Relaxed structures from a DFT study of As on C's site next to N on C's site in C (Fd-3m)

They can include metastable forms, forms that only their symmetry keeps from distorting, and reference structures, such as a clean host or a free molecule. Many lattices were held, and may come from another functional. Learned potentials proposed many of the starting structures, and made any amorphous part.

A supercell with the defect (1 As, 94 C and 1 N atoms, charge +1, net moment 1 μB), relaxed in r2SCAN:
96
Lattice="-7.1196 3.5598 3.5598 -7.1196 -5.3397 1.7799 0 1.7799 8.8994" pbc="T T T"
C -4.006 -2.231 1.322
C -2.206 -0.448 1.313
C -4.909 -3.167 2.177
C -3.079 -1.334 2.188
C -1.342 0.436 2.221
C -4.885 0.469 2.202
C -5.907 -2.354 2.987
C -3.859 -0.332 3.009
C -7.588 -4.032 3.106
C -7.56 -0.447 3.126
C -5.776 1.338 3.121
C -2.196 1.364 3.111
C -6.719 -3.162 3.992
C -10.231 -3.107 3.997
As -4.871 -1.36 4.028
C -8.458 -1.333 4.004
C -6.698 0.472 4.025
C -3.063 0.496 4.002
C -8.451 2.231 4
C -4.894 2.224 4.003
C -11.121 -2.234 4.881
C -7.567 -2.22 4.893
C -9.348 -0.449 4.894
C -2.191 -0.407 4.912
C -7.584 1.35 4.904
C -3.999 1.35 4.897
C -5.792 3.101 4.89
C -5.883 -0.327 5.045
C -8.44 -3.104 5.785
C -10.237 -1.36 5.766
C -13.8 -1.349 5.775
C -6.708 -1.326 5.828
C -8.47 0.438 5.797
C -4.897 0.498 5.841
C -1.303 0.475 5.789
C -6.686 2.226 5.794
C -3.111 2.226 5.789
C -2.965 -1.147 5.935
C -11.13 -0.5 6.641
C -7.544 -3.993 6.674
C -9.34 -2.23 6.672
C -5.763 -2.224 6.669
C -7.586 -0.449 6.704
C -3.983 -0.404 6.707
C -9.357 1.327 6.691
C -2.212 1.346 6.681
C -5.787 1.363 6.706
C -7.579 3.104 6.678
C -10.237 0.334 7.545
C -6.657 -3.116 7.559
C -12.027 -1.367 7.556
C -8.458 -1.351 7.574
C -4.881 -1.331 7.561
C -6.682 0.449 7.577
C -3.111 0.475 7.595
C -8.466 2.22 7.578
C -4.9 2.234 7.583
C -6.693 3.983 7.568
C -7.554 -2.232 8.447
C -12.934 -0.499 8.45
C -11.126 -2.235 8.456
C -9.339 -0.481 8.454
C -5.783 -0.447 8.45
N -11.124 1.006 8.455
C -7.571 1.334 8.46
C -4.001 1.349 8.47
C -5.786 3.111 8.462
C -8.447 -3.116 9.343
C -10.238 -1.354 9.347
C -6.68 -1.34 9.33
C -4.895 0.443 9.342
C -8.479 0.45 9.331
C -6.677 2.223 9.349
C -3.114 2.229 9.346
C -12.035 0.341 9.352
C -5.787 -2.255 10.201
C -9.342 -2.231 10.231
C -11.124 -0.475 10.247
C -7.594 -0.445 10.204
C -5.782 1.327 10.228
C -9.331 1.363 10.246
C -7.549 3.118 10.24
C -3.998 3.128 10.221
C -12.015 -1.343 11.127
C -8.468 -1.338 11.116
C -6.717 0.43 11.085
C -10.239 0.456 11.115
C -8.435 2.227 11.144
C -6.666 4.003 11.123
C -12.892 -0.452 12.008
C -9.345 -0.439 12.004
C -11.12 1.335 12.008
C -9.337 3.12 12.022
C -7.557 4.888 12.007
C -12.014 0.432 12.887
C -10.233 2.223 12.901

A supercell with the defect (1 As, 94 C and 1 N atoms, charge +1, net moment 1 μB), relaxed in HSE06:
96
Lattice="-7.1196 3.5598 3.5598 -7.1196 -5.3397 1.7799 0 1.7799 8.8994" pbc="T T T"
C -4.006 -2.231 1.323
C -2.206 -0.448 1.313
C -4.908 -3.167 2.177
C -3.079 -1.335 2.188
C -1.342 0.436 2.221
C -4.885 0.468 2.202
C -5.908 -2.355 2.986
C -3.858 -0.331 3.008
C -7.588 -4.032 3.106
C -7.559 -0.447 3.126
C -5.776 1.338 3.121
C -2.196 1.364 3.11
C -6.719 -3.162 3.993
C -10.231 -3.107 3.997
As -4.87 -1.361 4.029
C -8.458 -1.333 4.004
C -6.698 0.472 4.025
C -3.063 0.497 4.002
C -8.451 2.231 3.999
C -4.894 2.224 4.003
C -11.121 -2.234 4.881
C -7.566 -2.219 4.893
C -9.348 -0.449 4.894
C -2.19 -0.405 4.911
C -7.585 1.35 4.905
C -3.999 1.349 4.897
C -5.792 3.101 4.89
C -5.884 -0.326 5.045
C -8.439 -3.103 5.785
C -10.237 -1.36 5.766
C -13.799 -1.349 5.775
C -6.708 -1.326 5.828
C -8.47 0.438 5.797
C -4.897 0.498 5.842
C -1.302 0.475 5.789
C -6.686 2.226 5.794
C -3.11 2.226 5.789
C -2.965 -1.146 5.936
C -11.131 -0.501 6.641
C -7.544 -3.993 6.674
C -9.34 -2.23 6.672
C -5.763 -2.224 6.669
C -7.587 -0.448 6.704
C -3.985 -0.402 6.709
C -9.358 1.327 6.691
C -2.213 1.345 6.681
C -5.788 1.363 6.707
C -7.579 3.104 6.678
C -10.237 0.335 7.545
C -6.656 -3.116 7.559
C -12.027 -1.367 7.556
C -8.458 -1.351 7.574
C -4.881 -1.33 7.561
C -6.682 0.449 7.577
C -3.11 0.476 7.595
C -8.466 2.221 7.578
C -4.899 2.234 7.583
C -6.693 3.983 7.568
C -7.554 -2.233 8.447
C -12.934 -0.499 8.449
C -11.126 -2.235 8.456
C -9.34 -0.481 8.454
C -5.783 -0.447 8.45
N -11.126 1.002 8.454
C -7.571 1.334 8.46
C -4.001 1.349 8.47
C -5.786 3.112 8.462
C -8.447 -3.116 9.343
C -10.238 -1.354 9.348
C -6.68 -1.34 9.33
C -4.895 0.443 9.342
C -8.479 0.45 9.331
C -6.677 2.223 9.349
C -3.114 2.229 9.346
C -12.034 0.341 9.35
C -5.787 -2.255 10.201
C -9.342 -2.232 10.231
C -11.124 -0.475 10.247
C -7.594 -0.446 10.204
C -5.783 1.327 10.229
C -9.331 1.362 10.246
C -7.549 3.118 10.24
C -3.998 3.128 10.222
C -12.015 -1.343 11.127
C -8.468 -1.338 11.116
C -6.717 0.43 11.085
C -10.239 0.455 11.115
C -8.435 2.227 11.144
C -6.666 4.003 11.123
C -12.893 -0.452 12.008
C -9.345 -0.439 12.004
C -11.12 1.335 12.008
C -9.337 3.12 12.022
C -7.557 4.888 12.007
C -12.013 0.432 12.887
C -10.233 2.223 12.901

A supercell with the defect (1 As, 94 C and 1 N atoms, charge +1, net moment 1 μB), relaxed in PBEsol:
96
Lattice="-7.1196 3.5598 3.5598 -7.1196 -5.3397 1.7799 0 1.7799 8.8994" pbc="T T T"
C -4.006 -2.231 1.323
C -2.205 -0.448 1.312
C -4.907 -3.167 2.177
C -3.078 -1.335 2.187
C -1.342 0.436 2.221
C -4.886 0.469 2.201
C -5.908 -2.357 2.985
C -3.854 -0.326 3.003
C -7.588 -4.032 3.105
C -7.559 -0.447 3.126
C -5.776 1.338 3.12
C -2.194 1.366 3.11
C -6.719 -3.162 3.994
C -10.23 -3.107 3.996
As -4.868 -1.355 4.032
C -8.458 -1.333 4.004
C -6.7 0.473 4.024
C -3.062 0.498 4.001
C -8.451 2.231 3.998
C -4.894 2.224 4.003
C -11.121 -2.234 4.881
C -7.565 -2.219 4.893
C -9.348 -0.449 4.894
C -2.193 -0.408 4.909
C -3.999 1.349 4.897
C -7.586 1.35 4.905
C -5.792 3.101 4.89
C -5.888 -0.32 5.049
C -8.439 -3.103 5.785
C -10.237 -1.36 5.767
C -13.799 -1.348 5.775
C -6.708 -1.327 5.829
C -8.471 0.438 5.797
C -4.898 0.5 5.842
C -1.304 0.474 5.789
C -6.687 2.227 5.794
C -3.111 2.226 5.789
C -2.974 -1.154 5.926
C -11.131 -0.5 6.642
C -7.544 -3.993 6.674
C -9.34 -2.231 6.672
C -5.762 -2.224 6.669
C -7.587 -0.448 6.705
C -3.986 -0.404 6.705
C -9.358 1.328 6.691
C -2.213 1.345 6.68
C -5.788 1.365 6.708
C -7.579 3.105 6.678
C -10.234 0.334 7.546
C -6.656 -3.117 7.559
C -12.027 -1.367 7.556
C -8.457 -1.352 7.575
C -4.882 -1.33 7.561
C -6.683 0.449 7.578
C -3.111 0.474 7.594
C -8.467 2.221 7.577
C -4.9 2.235 7.584
C -6.694 3.983 7.568
C -7.553 -2.233 8.447
C -12.933 -0.498 8.449
C -11.126 -2.236 8.456
C -9.338 -0.483 8.455
C -5.783 -0.446 8.45
N -11.114 1.001 8.467
C -7.571 1.334 8.46
C -4.001 1.349 8.469
C -5.786 3.112 8.463
C -8.446 -3.116 9.343
C -10.238 -1.355 9.348
C -6.679 -1.34 9.33
C -8.479 0.449 9.331
C -4.896 0.443 9.342
C -6.677 2.223 9.349
C -3.114 2.229 9.346
C -12.035 0.34 9.354
C -5.787 -2.255 10.201
C -9.342 -2.232 10.231
C -11.123 -0.477 10.249
C -7.594 -0.446 10.205
C -5.782 1.327 10.229
C -9.333 1.362 10.244
C -7.55 3.118 10.24
C -3.997 3.129 10.221
C -12.016 -1.343 11.128
C -8.467 -1.339 11.116
C -6.716 0.431 11.085
C -10.239 0.455 11.115
C -8.437 2.227 11.142
C -6.667 4.003 11.123
C -12.893 -0.453 12.008
C -9.344 -0.438 12.004
C -11.12 1.335 12.008
C -9.337 3.12 12.021
C -7.556 4.887 12.006
C -12.013 0.432 12.887
C -10.233 2.223 12.901

A supercell with the defect (1 As, 94 C and 1 N atoms, charge +1, net moment 1 μB), relaxed in RPBE:
96
Lattice="-7.1196 3.5598 3.5598 -7.1196 -5.3397 1.7799 0 1.7799 8.8994" pbc="T T T"
C -4.006 -2.231 1.323
C -2.205 -0.448 1.312
C -4.907 -3.167 2.177
C -3.078 -1.335 2.187
C -1.342 0.436 2.221
C -4.886 0.469 2.201
C -5.908 -2.357 2.985
C -3.854 -0.326 3.003
C -7.588 -4.032 3.105
C -7.559 -0.447 3.126
C -5.776 1.338 3.12
C -2.195 1.365 3.11
C -6.719 -3.162 3.994
C -10.23 -3.107 3.996
As -4.868 -1.355 4.031
C -8.457 -1.333 4.004
C -6.7 0.473 4.024
C -3.062 0.498 4.002
C -8.451 2.231 3.998
C -4.894 2.224 4.003
C -11.121 -2.234 4.881
C -7.565 -2.219 4.893
C -9.348 -0.449 4.894
C -2.193 -0.408 4.91
C -3.999 1.349 4.897
C -7.586 1.35 4.904
C -5.792 3.101 4.89
C -5.888 -0.321 5.049
C -8.439 -3.103 5.785
C -10.237 -1.36 5.766
C -13.799 -1.349 5.775
C -6.708 -1.327 5.829
C -8.47 0.438 5.797
C -4.897 0.5 5.842
C -1.304 0.474 5.789
C -6.687 2.227 5.794
C -3.111 2.226 5.789
C -2.972 -1.152 5.929
C -11.131 -0.5 6.642
C -7.544 -3.993 6.674
C -9.34 -2.231 6.672
C -5.763 -2.224 6.669
C -7.587 -0.448 6.705
C -3.986 -0.404 6.705
C -9.358 1.328 6.691
C -2.213 1.345 6.68
C -5.788 1.365 6.708
C -7.58 3.105 6.678
C -10.233 0.333 7.544
C -6.656 -3.117 7.56
C -12.027 -1.366 7.556
C -8.457 -1.352 7.575
C -4.882 -1.33 7.561
C -6.683 0.449 7.578
C -3.111 0.474 7.594
C -8.467 2.221 7.577
C -4.9 2.235 7.584
C -6.694 3.983 7.568
C -7.553 -2.233 8.447
C -12.934 -0.498 8.449
C -11.126 -2.235 8.456
C -9.337 -0.483 8.455
C -5.783 -0.447 8.45
N -11.113 1.004 8.468
C -7.571 1.334 8.46
C -4.001 1.349 8.47
C -5.786 3.112 8.463
C -8.447 -3.116 9.343
C -10.238 -1.355 9.348
C -6.679 -1.34 9.33
C -8.479 0.449 9.331
C -4.896 0.442 9.342
C -6.677 2.222 9.349
C -3.114 2.229 9.346
C -12.036 0.34 9.355
C -5.787 -2.255 10.201
C -9.342 -2.232 10.231
C -11.123 -0.477 10.249
C -7.594 -0.446 10.204
C -5.783 1.327 10.229
C -9.333 1.362 10.244
C -7.55 3.118 10.24
C -3.997 3.129 10.221
C -12.016 -1.343 11.128
C -8.467 -1.339 11.116
C -6.716 0.431 11.085
C -10.239 0.455 11.115
C -8.437 2.227 11.143
C -6.667 4.003 11.123
C -12.893 -0.453 12.008
C -9.344 -0.438 12.004
C -11.12 1.334 12.008
C -9.337 3.12 12.021
C -7.557 4.887 12.006
C -12.013 0.432 12.887
C -10.233 2.222 12.901
